formula, space group, case, functional, result
cubic magnesium iron hydride, Fm-3m, -, DFT-r2SCAN, average H2 desorption energy for complete release 0.96 eV per molecule; total releasable H2 content by weight 5.47 %
tetragonal InCa, I4/mmm, -, r²SCAN+rVV10, cell volume per atom 27.8 Å^3/atom
SnVO4, P2/c, -, DFT-HSE06, net magnetization 0.00 μB/atom
hexagonal FeNbB, P-62m, -, r²SCAN+DMFT at 600 K with a fixed double counting, share of the density of states projected onto magnetic ions at the poorer gap edge in dynamical mean-field theory (0 if there is no gap or a wide band sets it) 0.00 %; mean persistent Fe moment (DMFT) 0.43 Bohr magnetons
monoclinic Ti4Ge3Si(012) surface, P2_1/m, -, DFT-r2SCAN, surface energy γ 1.50 J/m^2
RbCu4S3, P4/mmm, -, DFT-r2SCAN, rigidity modulus 23 GPa; modulus of elasticity in tension 59 GPa
monoclinic Bi2LaO4Br, P2_1/c, start: HSE06, GW (G₀W₀@HSE06), calculated E_gap 3.91 eV
orthorhombic RuCuO4, Cmmm, -, DFT-r2SCAN, maximum on-site magnetic moment 0.65 Bohr magnetons; magnetic polarization J 0.00 T; magnitude of the spin polarisation P at the Fermi energy 0.00 %; energy gain of the FM state over the most stable alternative spin configuration -33 meV per magnetic atom